Calculated properties

ZnPb₃Se₄ in Pm3̄m was studied in r2SCAN+SOC (remark: doubtful), where its density of states within about 0.4 eV of the Fermi level equals 0.195 states/eV per atom.
Within rVV10, Mg2MnI3Br3 in P1 is found to have a magnetic moment of 0.56 μB/atom.
Within HISS, Sr₂NH (112̄0) in R3̄m (13.2 Å slab) is found to have a computed band gap of 1.80 eV.
A neutral Ba vacancy in BaCaZnSe3 in Cmcm (36-atom cell, from the pure elements) was studied in r2SCAN, where its formation energy equals 7.24 eV.